Calculated properties

Task: estimate the r2SCAN result for LaCuPb in P63mc.
Answer: mean atomic volume 25.5 Å³/atom